DFT results

intermetallic MgPdGa(100) surface in I4mm, #107, film 6.5 angstroms in thickness | MACE-MPA-0 (machine-learned potential) | surface energy γ: 1.10 J/m²
intermetallic TiVCrMn(110) surface in P4mm, #99, film 10.2 angstroms in thickness | vdW-DF2 (remark: doubtful: the cells may be in different spin or electronic states, so their differences needn't come from the stated change) | work function Φ: 4.20 eV